Calculations on Sb in Ag at 375 °C and −1.4 GPa with PBEsol energies in the five-frequency model (remark: positive pressure is hydrostatic tension) yield an activation energy of the solute's diffusion of 1.70 eV.